When Nb5CrGa2 intermetallic [P-4m2, no. 115] is calculated with vdW-DF (remark: doubtful: it includes the strain energy of another functional's geometry), the heat of formation is 0.0 eV per atom.

When hafnium niobium sulfide (HfNbS4) [P2/m, no. 10] is calculated with PBE+D3(BJ), the heat of formation is -1.4 eV per atom.

When lithium silver chloride (Li4AgCl5) [I4/mmm, no. 139] is calculated with GGA-PBE, the heat of formation is -1.6 eV per atom.

When CrNi3 intermetallic [P-6m2, no. 187] is calculated with SevenNet-l3i5 (machine-learned potential), the heat of formation is 0.0 eV per atom.